r2SCAN+rVV10 run on bare Rh(111) surface, surface Rh atom (bonded to H and 9 Rh, and to N of the adsorbate; 0.1 Å above the adsorbate-free surface's top heavy atom) beside the adsorbed product of the step NH2* → NH* + H* (earlier: NH2 is adsorbed alone), adsorbate coverage of 1.01 per nm² (remark: the product may have lower forms) finished: Rh-H bond distance = 1.82 Å, d_min(Rh–Rh) = 2.69 Å, Rh-Rh bond length (max) = 2.76 Å, r(Rh_surf–N_ads) = 1.97 Å